Nb4W3C3N4 (P3m1); DFT-r2SCAN; unit-cell parameter a: 2.939 Å; length of lattice vector c: 20.06 Å
C15 ScAl2 (Fd-3m), Si substituting for Al, 1 in 16; DFT-r2SCAN; unit-cell parameter a: 7.528 Å; average distance from the impurity site to the 6 nearest atoms: 2.656 Å; ΔV_atom/V_atom: -1.106 %